With rev-vdW-DF2, we obtain for the reaction N(CH3)2* + H2O* → HN(CH3)2* + OH* on Mo(110) (remark: this method missed its lab check) an Ea relative to separately adsorbed reactants of 0.43 eV.